Computed values

According to r²SCAN, ZrSiC2 (P3m1, #156) ((0001) in-plane biaxial strain of +1.6%) has a cell parameter a of 3.363 Å, a lattice parameter c of 16.72 Å, a ρ_calc of 4.360 g cm⁻³, a mean nearest-neighbour distance of 1.993 Å, a smallest first-neighbour distance of carbon of 1.878 Å and a distance from carbon to the furthest atom in its first coordination sphere of 2.209 Å.
According to r²SCAN, cubic AgK2SbCl6 has a cell parameter a of 10.57 Å, a ρ_calc of 2.925 g cm⁻³ and a mean nearest-neighbour distance of 2.856 Å.
At the GGA-PBE level, In4GaSb5 (R3m) (-1% uniaxial strain along [11-20]) shows a cell parameter a of 4.637 Å, a lattice parameter c of 56.88 Å, a ρ_calc of 5.389 g cm⁻³, a mean nearest-neighbour distance of 2.811 Å, a smallest first-neighbour distance of gallium of 2.702 Å and a distance from gallium to the furthest atom in its first coordination sphere of 2.794 Å.
According to rev-vdW-DF2, GeBi3SbTe7 (P3m1, #156) ((0001) in-plane biaxial strain of -4.5%) has a cell parameter a of 4.171 Å, a lattice parameter c of 25.15 Å, a ρ_calc of 7.513 g cm⁻³, a mean nearest-neighbour distance of 3.020 Å, a smallest first-neighbour distance of bismuth of 3.037 Å and a distance from bismuth to the furthest atom in its first coordination sphere of 3.248 Å.